{"compound": "magnesium gallium aluminum oxide MgGaAlO4", "space_group": "Imma", "method": "r2SCAN+D3(BJ)", "ΔHf [eV/atom]": -2.85}
{"compound": "Na2Bi2O2SSe", "space_group": "P4mm", "system": "+1.5% uniaxial strain along [001]", "method": "DFT-PBEsol", "direction-averaged optical dielectric constant": 8.266, "long-wavelength index of refraction (isotropic average)": 2.875, "min. optical phonon freq. at Γ (imag. as negative) [cm-1]": 13.69}